Simulation summary

Within HSE, the C-Sr pair (CO–SrZr) in m-ZrO2 (remark: the host may rearrange around C_O(+4)) is found to have an E_bind ((C(O)–Sr(Zr)) (q = +2) from C(O) (q = +4) + Sr(Zr) (q = -2), positive if bound) of 2.30 eV.
A P-on-Zn antisite defect (PZn) in Mg2ZnP2 (P3m1) (at the chemical potential limit most favorable to the defect) was studied in r2SCAN with HSE06 band edges, where its energy of defect formation with the Fermi level at the gap centre equals 2.39 eV.
Within r²SCAN, the (001) Y5Mg4Al surface (P4/mmm) (Mg termination above Y, Mg, Y, Mg, Y and Al) is found to have an electron work function of 3.46 eV.
The Ga self-interstitial (Ga(i)) in Rh2O3(II)-type Ga2O3 was studied in r2SCAN with HSE06 band edges (remark: further charges may be stable), where its charge-state transition level (3+/+) referenced to the VBM equals 3.68 eV and its charge-state transition level (3+/+) under the CBM equals 0.62 eV.
Within r2SCAN with HSE06 band edges, Zr at the Y position (ZrY) in SrYF5 (C2/c) is found to have a charge-state transition level (+/0) referenced to the VBM of 7.08 eV, a charge-state transition level (+/0) under the CBM of 2.40 eV, a charge-state transition level (0/−) referenced to the VBM of 9.07 eV and a charge-state transition level (0/−) under the CBM of 0.41 eV.
Within r²SCAN, the (101) Ni3Ge surface (I4/mmm) (a half-occupied layer of Ge termination above Ni) is found to have an electron work function of 4.80 eV.
Within r²SCAN, the (001) surface of La2Ir3Sb4 (Pnma) (ending in Sb (out of IrSb) over half a plane of La, Ir (out of IrSb), Sb, La, IrSb2, Ir, Ir, IrSb2, La, Sb, IrSb, 2 La, IrSb and Sb) is found to have a surface formation energy of 1.14 J/m².
The (0001) surface of Zr2N2Se (P63/mmc) (ending in half a plane of Se over Zr) was studied in r²SCAN, where its theoretical forbidden gap width at the crystal surface equals 0.67 eV.